Calculated properties

* ordered Ge0.75Si0.25 (P-4m2), +4.5% [001] uniaxial strain: DFT-PBE energy relative to the unstrained cell 14.12 meV/atom, uniaxial stress, positive in tension 4.438 GPa
* ZnO (F-43m), +0.75% biaxial strain in the (001) plane: RPBE energy relative to the unstrained cell 0.397 meV/atom, mean in-plane stress, positive in tension 0.726 GPa
* GaBPSb (P3m1), -4.5% uniaxial deformation along [0001], cell otherwise fixed: AM05 energy relative to the unstrained cell 30.44 meV/atom, uniaxial stress, positive in tension -11.73 GPa
* ordered Sn0.25Si0.75 (P-4m2), -2.4% uniaxial deformation along [100], cell otherwise fixed: TPSS energy relative to the unstrained cell 6.397 meV/atom, uniaxial stress, positive in tension -3.669 GPa
* rock salt YS, ε_biax = -1.6% in the (001) plane: PET-OMAD-S (machine-learned potential) energy relative to the unstrained cell 9.079 meV/atom, mean in-plane stress, positive in tension -4.677 GPa
* w-BN (P6_3mc), ε_biax = -1.2% in the (10-10) plane: non-SCC DFTB (tight binding) energy relative to the unstrained cell 4.329 meV/atom, mean in-plane stress, positive in tension -9.383 GPa
* LiI (P63mc), +3% shear strain between [11-20] and [0001]: SCAN energy relative to the unstrained cell 0.203 meV/atom, shear stress 0.099 GPa
* zinc blende ZnSe (F-43m), ε_biax = +2.25% in the (001) plane: PET-MAD-S 1.6 (machine-learned potential) energy relative to the unstrained cell 5.751 meV/atom, mean in-plane stress, positive in tension 1.732 GPa
* rock salt ScN, ε_biax = +1.5% in the (001) plane: SevenNet-l3i5 (machine-learned potential) energy relative to the unstrained cell 6.330 meV/atom, mean in-plane stress, positive in tension 5.665 GPa
* Mo (Im-3m), +2.25% shear strain between [110] and [001]: SevenNet-l3i5 (machine-learned potential) energy relative to the unstrained cell 0.413 meV/atom, shear stress 0.376 GPa
* 2H-SiC (P6_3mc), ε_biax = +0.8% in the (0001) plane: DFT-PBEsol energy relative to the unstrained cell 2.407 meV/atom, mean in-plane stress, positive in tension 4.660 GPa
* zinc blende BP (F-43m), -0.5% [111] uniaxial strain: PBE+D3(BJ) energy relative to the unstrained cell 0.403 meV/atom, uniaxial stress, positive in tension -2.143 GPa
* Ga2AlN3 (P3m1), +2% biaxial strain in the (0001) plane: MACE-MPA-0+D3(BJ) (machine-learned potential) energy relative to the unstrained cell 11.10 meV/atom, mean in-plane stress, positive in tension 7.797 GPa
* beta-cristobalite SiO2 (I-42d), biaxially strained by -4.5% in the (110) plane, cell otherwise fixed: optB88-vdW energy relative to the unstrained cell 17.61 meV/atom, mean in-plane stress, positive in tension -4.653 GPa
* B1 CaO, +0.8% [111] uniaxial strain: PET-MAD-S 1.6+D3(BJ) (machine-learned potential) energy relative to the unstrained cell 0.461 meV/atom, uniaxial stress, positive in tension 1.422 GPa
* zinc blende AlAs, -1.5% [110] uniaxial strain: SevenNet-l3i5 (machine-learned potential) energy relative to the unstrained cell 1.417 meV/atom, uniaxial stress, positive in tension -1.281 GPa
* SiSn (P63mc), +2.25% biaxial strain in the (0001) plane: AM05 energy relative to the unstrained cell 10.75 meV/atom, mean in-plane stress, positive in tension 2.750 GPa
* hcp Zn (P6_3/mmc), ε_biax = -1.2% in the (0001) plane: DFT-r2SCAN (remark: doubtful) energy relative to the unstrained cell 3.513 meV/atom
* ordered Ge0.25Si0.75 (P-4m2), +1.5% [110]/[001] shear strain: DFT-PBEsol energy relative to the unstrained cell 1.022 meV/atom, shear stress 1.058 GPa
* LiBaF3 (Pm-3m), +3% uniaxial strain along [001]: DFT (LDA) energy relative to the unstrained cell 4.563 meV/atom, uniaxial stress, positive in tension 4.013 GPa
* sphalerite-type CdSe, ε_biax = -0.8% in the (001) plane: vdW-DF-cx energy relative to the unstrained cell 0.536 meV/atom, mean in-plane stress, positive in tension -0.307 GPa
* Janus SnSSe, ε_biax = +1% in the (0001) plane: PBEsol+D3(BJ) energy relative to the unstrained cell 1.773 meV/atom, mean in-plane stress, positive in tension 1.263 GPa
* PtS (P42/mmc), -2.25% uniaxial strain along [001], other dimensions held: revTPSS energy relative to the unstrained cell 9.499 meV/atom, uniaxial stress, positive in tension -7.339 GPa
* CdTi (P4/nmm), biaxially strained by +3% in the (001) plane, cell otherwise fixed: PET-MAD-S 1.6 (machine-learned potential) energy relative to the unstrained cell 18.47 meV/atom, mean in-plane stress, positive in tension 4.805 GPa